Computed values

Task: estimate the PET-MAD-S 1.6+D3(BJ) (machine-learned potential) result for SrCu2Te2 (space group I4/mmm) (+2.4% uniaxial strain along [100], other dimensions held).
Answer: strain energy 4.526 meV per atom and longitudinal stress in uniaxial tension (+) or compression (−) 2.477 GPa

Q: What does r²SCAN give for Au2HPS4 (space group P1, No. 1) (+2% isotropic strain within the (001) plane)?
A: The strain energy is 0.744 meV per atom and the ⟨σ∥⟩ (tension positive) is 0.240 GPa.

Task: estimate the PET-OMAD-S (machine-learned potential) result for HfFeGa5 (space group P4/mmm) (-2.4% uniaxial strain along [100]).
Answer: strain energy 4.253 meV per atom and longitudinal stress in uniaxial tension (+) or compression (−) -3.849 GPa

Q: What does PET-OMat-S+D3(BJ) (machine-learned potential) give for α-Bi2SeO5 (space group Aem2) (+0.8% biaxial strain in the (100) plane)?
A: The strain energy is 0.711 meV per atom and the ⟨σ∥⟩ (tension positive) is 0.881 GPa.